DFT results

Task: estimate the r²SCAN result for CaBe2Ge2-type NdNi2As2 (remark: 4f moments left out).
Answer: net magnetic moment μ 0.00 μB per atom